At the DFT-PBEsol level, randomly placed Si vacancies in Mo3Si in Pm-3n (6.2 per 100 lattice sites, or 25% of the Si sites) shows a mass density of 9.18 g cm⁻³ and a volume dilatation referred to a perfect lattice of as many sites (uncertain by no less than 0.5 percentage points) of -2.1 %.